DFT results

When Cr on the Ga site (CrGa) in β-Ga2O3 (on Ga bonded to 4 O at 1.84 Å on average, magnetization 1 μB per cell at charge +2 and 2 μB per cell at charge +1, not the lowest-energy form at charge +1) is calculated with r2SCAN (remark: such energies were too low in their lab check), the Eem for electron capture at q = +2 (vertical, if radiative) is 1.30 eV. We ran HSE06 on the Be interstitial (Be(i)) in Si (spin state with total moment 1 μB for defect charge +1 and 0 μB for defect charge 0, metastable form of the defect at charge 0) (remark: such energies were too low in their lab check) and found that its Eem for electron capture at q = +1 (vertical, if radiative) is 0.18 eV, its vertical photoionisation energy for electron release from charge state 0 is 0.27 eV, its photon energy of vertical emission on hole capture at charge 0, if radiative is 0.86 eV and its vertical valence-band-to-defect transition energy, initial charge +1 is 0.96 eV. When the F interstitial (F(i)) in baddeleyite-type HfO2 (spin state with total moment 2 μB for defect charge +1 and 1 μB for defect charge 0, metastable form of the defect at charge +1) is calculated with HISS (remark: the same atoms are lower as another defect; such values missed their lab check), the Eem for electron capture at q = +1 (vertical, if radiative) is 4.32 eV. We ran HISS on a N monovacancy (VN) in β-Si3N4 in P6_3/m (N site with Si coordination number 3 and average bond distance 1.73 Å, supercell moment 0 μB for charge +1, 1 μB for charge 0) (remark: such values missed their lab check) and found that its Eem for electron capture at q = +1 (vertical, if radiative) is 2.01 eV, its vertical photoionisation energy for electron release from charge state 0 is 4.35 eV, its photon energy of vertical emission on hole capture at charge 0, if radiative is 2.28 eV and its vertical valence-band-to-defect transition energy, initial charge +1 is 4.61 eV. We ran r2SCAN on Co on B's site in cubic BAs in F-43m (net spin 2 μB at charge 0 and 3 μB at charge -1) (remark: such energies were too low in their lab check) and found that its Eem for electron capture at q = 0 (vertical, if radiative) is 0.93 eV, its vertical photoionisation energy for electron release from charge state -1 is 1.07 eV, its photon energy of vertical emission on hole capture at charge -1, if radiative is 0.31 eV and its vertical valence-band-to-defect transition energy, initial charge 0 is 0.45 eV. We ran r2SCAN on the vacancy–Y complex (VAl–YAl) in AlN (spin state with total moment 2 μB for defect charge +1 and 3 μB for defect charge 0, metastable form of the defect at charge +1) (remark: the same atoms are lower as another defect; may be a broken-symmetry spin state; the spin is unsure; such energies were too low in their lab check) and found that its Eem for electron capture at q = +1 (vertical, if radiative) is 4.10 eV and its vertical valence-band-to-defect transition energy, initial charge +1 is 0.81 eV. When a Hf monovacancy (VHf) in hafnon (HfSiO4) (total magnetic moment 1 μB for q = -1 and 0 μB for q = -2) is calculated with HSE06 (remark: one charge is never the lowest (negative U); such energies were too low in their lab check), the Eem for electron capture at q = -1 (vertical, if radiative) is 4.16 eV, the vertical photoionisation energy for electron release from charge state -2 is 6.76 eV, the photon energy of vertical emission on hole capture at charge -2, if radiative is 0.48 eV and the vertical valence-band-to-defect transition energy, initial charge -1 is 3.09 eV. We ran DD-r2SCAN on Cr on the Zr site (CrZr) in monoclinic ZrO2 in P2_1/c (total magnetic moment 1 μB for q = +1 and 2 μB for q = 0) (remark: such values missed their lab check) and found that its Eem for electron capture at q = +1 (vertical, if radiative) is 3.65 eV. We ran r2SCAN on vanadium on the Si site in 4H-SiC in P6_3mc (at the k site of Si, total magnetic moment 0 μ_B for q = +1 and 1 μ_B for q = 0) (remark: such energies were too low in their lab check) and found that its Eem for electron capture at q = +1 (vertical, if radiative) is 1.31 eV, its vertical photoionisation energy for electron release from charge state 0 is 1.94 eV, its photon energy of vertical emission on hole capture at charge 0, if radiative is 0.66 eV and its vertical valence-band-to-defect transition energy, initial charge +1 is 1.30 eV. We ran r2SCAN on Ge on N's site in wurtzite GaN in P63mc (net spin 2 μB at charge +1 and 1 μB at charge 0) (remark: such energies were too low in their lab check) and found that its Eem for electron capture at q = +1 (vertical, if radiative) is 1.04 eV, its vertical photoionisation energy for electron release from charge state 0 is 1.99 eV, its photon energy of vertical emission on hole capture at charge 0, if radiative is 0.37 eV and its vertical valence-band-to-defect transition energy, initial charge +1 is 1.32 eV. We ran HSE06 on Al on Si's site in Si2N2O in Cmc21 (net spin 1 μB at charge 0 and 0 μB at charge -1) (remark: such energies were too low in their lab check) and found that its Eem for electron capture at q = 0 (vertical, if radiative) is 4.78 eV and its vertical valence-band-to-defect transition energy, initial charge 0 is 1.82 eV. When a Ga monovacancy (VGa) in GaAs (total magnetic moment 3 μB for q = 0 and 2 μB for q = -1) is calculated with r2SCAN (remark: the spin is unsure; such energies were too low in their lab check), the Eem for electron capture at q = 0 (vertical, if radiative) is 0.69 eV and the vertical valence-band-to-defect transition energy, initial charge 0 is 0.27 eV.